First-principles data

1. tetragonal AuPt5 in P4/mmm, (110) face, 5.9-Å-thick slab: HISS work function 5.74 eV
2. Sc2C in P-3m1, (10-10) surface, 8.5 Å film: WC work function 2.73 eV